With DFT-HSE06, we obtain for Se on O's site in β-Ga2O3 in C2/m (on the 4i site with 3 Ga neighbours at a mean 1.91 Å) (remark: this charge state isn't settled) a nearest-neighbor Se-Ga distance (charge state 0) of 2.28 Å and an off-center distance of the Se dopant, charge state 0 of 0.51 Å.